PBE predicts that an isolated sheet of ReAg2Cl6 (space group R-3, No. 148) (2-layer slab) has an IP of 6.24 eV. PBE gives manganese-site lithium (Li_{Mn}) in a sheet of manganese dibromide (8.33% Li substitution) a work function φ of 6.09 eV. PBEsol predicts that a (100) slab of zirconium oxide (space group Pca2_1, No. 29) (t_film = 5.3 Å) (remark: doubtful: the cells may differ in a second way, such as a distortion that only some of them made, so their differences needn't come from the stated change) has an IP of 7.36 eV. rVV10 predicts that the (11-20) surface of Na3ClI2 (space group P-3m1) (8.8 Å film) (remark: doubtful: it includes the strain energy of another functional's geometry) has a surface energy per unit area of 0.31 J m⁻².